DFT results

RbKAuBi in P2_1/m was studied in r²SCAN (remark: doubtful), where its harmonic average of the effective mass of holes over crystal directions equals 1.669 m0. Rb2HgGeSe4 in I-42m was studied in r²SCAN, where its harmonic average of the effective mass of holes over crystal directions equals 0.766 m0. WMo3Te8 in Imm2 was studied in rVV10, where its harmonic average of the effective mass of holes over crystal directions equals 1.446 m0, its Voigt–Reuss–Hill shear modulus equals 27.06 GPa, its Young's modulus E in the Hill approximation equals 66.29 GPa and its Poisson's ratio (Voigt–Reuss–Hill average) equals 0.225. Cs3Rb5S4 in Pm was studied in HISS+SOC (remark: doubtful), where its harmonic average of the effective mass of holes over crystal directions equals 2.042 m0. Within r²SCAN, Na2TlBiI3Br3 in P1 is found to have a harmonic average of the effective mass of holes over crystal directions of 0.911 m0, a Γ-point frequency of the computational cell's topmost phonon branch of 154.7 cm^-1 and a ΔH_mix relative to Na2TlBiI6 (R3) and Na2TlBiBr6 (R3) of 12.81 meV per atom. Within r2SCAN+rVV10, Hf2SnPtS8 in P3m1 is found to have a harmonic average of the effective mass of holes over crystal directions of 1.919 m0. CsHgBrCl2 in P2_1/m was studied in LAK (remark: doubtful), where its harmonic average of the effective mass of holes over crystal directions equals 2.477 m0. Within HLE17, KCd2GaSe4 in I-4 is found to have a harmonic average of the effective mass of holes over crystal directions of 3.846 m0. Tl2SnPbTe3 in Cm was studied in LDA (remark: doubtful: the gap is so narrow that the bands may be inverted), where its harmonic average of the effective mass of holes over crystal directions equals 0.141 m0. RbZnInBr6 in P312 was studied in r2SCAN+D3(BJ)-ATM, where its harmonic average of the effective mass of holes over crystal directions equals 1.484 m0. Within r²SCAN, Ag4TiTe2S2 in C2 is found to have a harmonic average of the effective mass of holes over crystal directions of 0.929 m0, a Γ-point frequency of the computational cell's topmost phonon branch of 385.5 cm^-1 and a ΔH_mix relative to Ag4TiTe4 (I-42m) and Ag4TiS4 (I-42m) of 2.171 meV per atom. LaGaOTe2 in Pca2_1 was studied in PBEsol, where its harmonic average of the effective mass of holes over crystal directions equals 0.404 m0. Hf2GeN4 in P-3m1 was studied in r²SCAN, where its harmonic average of the effective mass of holes over crystal directions equals 0.895 m0. Cd3Mg2STe4 in R3m was studied in PBEsol, where its harmonic average of the effective mass of holes over crystal directions equals 0.233 m0, its Voigt–Reuss–Hill shear modulus equals 13.32 GPa, its Young's modulus E in the Hill approximation equals 36.08 GPa, its second-order elastic constant C11 equals 62.51 GPa and its second-order elastic constant C12 equals 31.75 GPa. YScN2 in C2/m was studied in r²SCAN, where its harmonic average of the effective mass of holes over crystal directions equals 0.382 m0. Mg3BN3 (magnesium boronitride) in P4/mmm was studied in r²SCAN (remark: doubtful), where its harmonic average of the effective mass of holes over crystal directions equals 0.835 m0. Sr2AlAsO6 in Fm-3m was studied in HSE06 (remark: doubtful), where its harmonic average of the effective mass of holes over crystal directions equals 0.938 m0. Within PBEsol, Au2In2TeSe3 in P1 is found to have a harmonic average of the effective mass of holes over crystal directions of 0.399 m0, a Voigt–Reuss–Hill shear modulus of 10.24 GPa, a Young's modulus E in the Hill approximation of 26.78 GPa, a Γ-point frequency of the computational cell's topmost phonon branch of 224.1 cm^-1, a ΔH_mix relative to AuInTe2 (P1) and AuInSe2 (P1) of 4.756 meV per atom and a Poisson's ratio (Voigt–Reuss–Hill average) of 0.307. Within r²SCAN, Ba2OsBiO6 in R-3 (remark: not the ground state; doubtful) is found to have a harmonic average of the effective mass of holes over crystal directions of 2.057 m0. Al3P2As in I-4m2 was studied in PBEsol, where its harmonic average of the effective mass of holes over crystal directions equals 0.304 m0, its Voigt–Reuss–Hill shear modulus equals 43.31 GPa, its Young's modulus E in the Hill approximation equals 110.5 GPa, its second-order elastic constant C11 equals 148.5 GPa and its second-order elastic constant C12 equals 35.29 GPa. SrPbHgO2ICl in Cm was studied in r²SCAN (remark: doubtful), where its harmonic average of the effective mass of holes over crystal directions equals 0.966 m0. SrCaNCl in P-3m1 was studied in SG4, where its harmonic average of the effective mass of holes over crystal directions equals 3.892 m0, its Voigt–Reuss–Hill shear modulus equals 34.02 GPa, its Young's modulus E in the Hill approximation equals 84.99 GPa, its second-order elastic constant C11 equals 111.0 GPa and its second-order elastic constant C12 equals 35.52 GPa. SrGeSb2O8 in C2/m was studied in r²SCAN (remark: doubtful), where its harmonic average of the effective mass of holes over crystal directions equals 2.312 m0. Mg2FeH6 (dimagnesium iron hexahydride) in Fm-3m (under 20 GPa pressure) was studied in LDA (VWN) (remark: doubtful), where its harmonic average of the effective mass of holes over crystal directions equals 7.398 m0. Within MS0, Ag2In2S3Se in C2 is found to have a harmonic average of the effective mass of holes over crystal directions of 0.320 m0. Within HSE06, SrLaF5 in C2/c (remark: doubtful) is found to have a harmonic average of the effective mass of holes over crystal directions of 2.293 m0. MgHgZn2S4 in R3m was studied in optB88-vdW, where its harmonic average of the effective mass of holes over crystal directions equals 0.459 m0. Within HLE17, Sc2In2GaN5 in R-3m is found to have a harmonic average of the effective mass of holes over crystal directions of 0.741 m0. Ga2B2N3As in Cm was studied in TASK, where its harmonic average of the effective mass of holes over crystal directions equals 0.366 m0. Within PBEsol+SOC, Li2RaSnSe4 in I-42m is found to have a harmonic average of the effective mass of holes over crystal directions of 0.804 m0. Within PBEsol, Li2BaTiO4 in I-42m is found to have a harmonic average of the effective mass of holes over crystal directions of 1.279 m0, a Voigt–Reuss–Hill shear modulus of 32.73 GPa, a Young's modulus E in the Hill approximation of 86.49 GPa, a second-order elastic constant C11 of 141.6 GPa and a second-order elastic constant C12 of 64.14 GPa. BaAuH3 in R3m was studied in r²SCAN, where its harmonic average of the effective mass of holes over crystal directions equals 1.241 m0.